Ag₂SbGaSe₄ (Ama2, orthorhombic)
functional: GGA-PBEsol
remark: doubtful: it relaxed to a cell whose proportions differ from the given one's by over 8%
volume: 26.9 Å³/atom

alpha-oxygen (O)
functional: HSE06+D3
largest spin moment on one atom: 0.831 μB